Calculations on a (10-12)-oriented surface of IrKO<sub>2</sub> (P6<sub>3</sub>/mmc) with r²SCAN yield a γ<sub>surf</sub> of 1.15 J/m^2. Calculations on ordered Ga<sub>0.5</sub>Al<sub>0.5</sub>F<sub>3</sub> (Imma) with r²SCAN yield a bulk elastic modulus of 76 GPa.